Calculated properties

With r²SCAN with independent particles and HSE06's gap, we obtain for Hf11CaRb2N16 in P-3m1, no. 164 (gap: HSE06, wavelength: 589, thickness: 500) a spread in the absorption edge across light polarizations of 0.04 eV, an α(589 nm) of 0.00 per μm, a photovoltaic efficiency limit for an absorber thickness of 500 nm of 3.6 % and an ε∞ (IPA) of 6.34.